DFT results

SiC (C2), Ge substituting for Si (site 2 of 3), 1 in 15 / DFT-r2SCAN (remark: doubtful: the cells may differ in a second way, such as a distortion that only some of them made, so their differences needn't come from the stated change) / substitution energy: 0.9 eV
Cs2AuMnBr6 (I4/mmm), (100) surface, 3.9 Å film / r²SCAN+rVV10 / magnetic moment: 0.4 μB/atom
Co₄Ga₃Al (P4/mmm, tetragonal), (110)-oriented surface, 6.0-Å-thick slab / HISS / density of states within about 0.2 eV of the Fermi level: 0.268 states/eV per atom
MgPdNiIn (F4̄3m, cubic) / SCAN (remark: doubtful: it includes the strain energy of another functional's geometry) / formation energy: -0.4 eV/atom
Th2Ge, (101) film, about 12 Å thick / DFT-HSE06 / theoretical band gap: 0.0 eV
Co₄Zn (I4/m, tetragonal) / DFT-PBEsol / bulk modulus: 210 GPa
LaRh₆Si₃Sb (P6̄m2, hexagonal), neutral V_Si, 33-atom host supercell / DFT-HSE06 / density of states within about 0.4 eV of the Fermi level: 0.307 states/eV per atom
Ce₃Rh₂ (R3̄, rhombohedral), (0001)-oriented surface, 10.6-Å-thick slab / DFT-r2SCAN (remark: doubtful: it includes the strain energy of another functional's geometry) / surface energy: 0.9 J/m2
CrCoPt₂ (I4/mmm, tetragonal) / DFT (LDA) (remark: not the ground state) / magnetic moment: 0.7 μB/atom
LiNbIrAl (F4̄3m, cubic) / DFT-r2SCAN (remark: doubtful: the gap is so narrow that the bands may be inverted) / hole mass (harmonic mean over directions): 0.244 m_e
AsPN₂F₄ (Cm, monoclinic) / DFT (LDA) / electron effective mass: 0.83 m_e
Hf₂ZrSn₂S₁₀ (Cm, monoclinic), nanosheet, 1-layer / SevenNet-0+D3(BJ) (machine-learned potential) / cleavage energy: 0.4 J/m2